{"compound": "Al2 Ge2 O8 Sr1", "space_group": "#147", "system": "(10-11)-oriented surface, 11.9 Å slab", "method": "sX-LDA", "VBM depth below vacuum [eV]": 7.2}
{"compound": "zirconium titanate (ZrTiO4)", "space_group": "#109", "system": "(110)-oriented surface, 9.4 Å slab", "method": "HSE06", "VBM depth below vacuum [eV]": 8.5}
{"compound": "Hf1 Mn2 O8 W1", "space_group": "#65", "system": "(010)-oriented surface, 3.5 Å slab", "method": "PBEsol+SOC", "remark": "not the ground state", "VBM depth below vacuum [eV]": 7.1}
{"compound": "Bi1 O3 Sc1", "space_group": "#62", "system": "(100)-oriented surface, 5.8 Å slab", "method": "r²SCAN", "VBM depth below vacuum [eV]": 5.6}
{"compound": "KAsSeO6", "space_group": "P312", "system": "(11-20) surface, 7.3 Å film", "method": "MS-B86bl", "VBM depth below vacuum [eV]": 7.1}
{"compound": "As2 Cd2 K1 Rb1", "space_group": "#164", "system": "(11-20)-oriented surface, 11.3 Å slab", "method": "r²SCAN", "VBM depth below vacuum [eV]": 4.0}
{"compound": "calcium dioxide (CaO2)", "space_group": "#15", "system": "(010)-oriented surface, 8.9 Å slab", "method": "HSE06", "VBM depth below vacuum [eV]": 4.3}
{"compound": "K2CdSnS4", "space_group": "I-42m", "system": "(001) surface, 16.8 Å film", "method": "r²SCAN", "VBM depth below vacuum [eV]": 6.0}